rev-vdW-DF2//r2SCAN+rVV10 predicts that the reaction Hf(NMe2)4 → HfC8H24N4(H)* (in which the surface's O-H bond parts, with what it took from the surface in brackets; Hf(NMe2)4 = tetrakis(dimethylamido)hafnium) at a full inhibitor layer of 1,2-ethanedithiol (bound by ethanedithiol + OH* → C2H5S2* + H2O; 3.3 per nm²) on non-crystalline HfO2 with 6.7 surface OH groups per square nanometer (1.19 nm² surface unit cell) (remark: not checked against measurements; one patch of a glass that a learned potential made) has an energy of the transition state with respect to the separated reactants of -0.20 eV and an activation energy Ea referenced to the adsorbed state of 0.49 eV.